Calculated properties

| Compound | Space group | Method | Calculated band-gap energy [eV] |
|---|---|---|---|
| PdTe4 | #53 | r²SCAN+rVV10 | 0.00 |